Simulation summary

* RaCu2TiS4 (space group P3121): r2SCAN+rVV10 rigidity modulus 26 GPa, Young modulus 70 GPa
* In2AlAs3 (space group Cmc21): r2SCAN+rVV10 rigidity modulus 33 GPa, Young modulus 84 GPa
* ZnY2Se4 (space group P63mc): r²SCAN rigidity modulus 26 GPa, Young modulus 67 GPa
* delafossite CuGaO2 (space group R-3m): r²SCAN rigidity modulus 66 GPa, Young modulus 176 GPa
* Sn6NiLu2 (space group Cmmm): r²SCAN rigidity modulus 43 GPa, Young modulus 107 GPa
* Ba3RuO5 (space group P4/mmm): r²SCAN rigidity modulus 54 GPa, Young modulus 140 GPa
* Mo2NbSi6 (space group C222): r²SCAN rigidity modulus 164 GPa, Young modulus 390 GPa
* Nb8Sr3RbO16 (space group P21/m): r²SCAN rigidity modulus 62 GPa, Young modulus 162 GPa
* Zr6Bi2O15 (space group P-1): r²SCAN rigidity modulus 63 GPa, Young modulus 162 GPa
* Zn3CuZr5 (space group I4mm): r²SCAN rigidity modulus 46 GPa, Young modulus 122 GPa
* Ni4KP3 (space group P4/mmm): r²SCAN rigidity modulus 33 GPa, Young modulus 86 GPa
* AlIrW (space group F-43m): r²SCAN rigidity modulus 97 GPa, Young modulus 255 GPa
* PdCa2C6 (space group P-6m2): r²SCAN rigidity modulus 64 GPa, Young modulus 159 GPa
* SnCd2Se4 (space group I-4): r2SCAN+rVV10 rigidity modulus 16 GPa, Young modulus 42 GPa
* Mg4TeSe3 (space group Pm-3m): r2SCAN+rVV10 rigidity modulus 43 GPa, Young modulus 106 GPa
* HfY8N11 (space group P4mm): r²SCAN rigidity modulus 63 GPa, Young modulus 165 GPa